zirconium dioxide (space group No. 29), Ni-on-Zr substitution
functional: r2SCAN with HSE06 band edges
remark: a further charge may be stable; this method missed its lab check
highest stable defect charge state: 2 e
lowest stable charge state: -4 e

cubic SrTiO3 (space group Pm-3m), B on Sr's site
functional: HSE06 hybrid DFT
remark: this method missed its lab check
highest stable defect charge state: 1 e
lowest stable charge state: 0.00 e

sinoite (disilicon dinitride oxide), Ti-on-Si substitution
functional: r2SCAN with HSE06 band edges
remark: this method missed its lab check
highest stable defect charge state: 0.00 e
lowest stable charge state: -3 e

ferroelectric LiTaO3 (space group R3c), interstitial Na
functional: HSE06 hybrid DFT
remark: a lower state may be missing; the guest may have taken a host atom's site; a further charge may be stable; this method missed its lab check
highest stable defect charge state: 1 e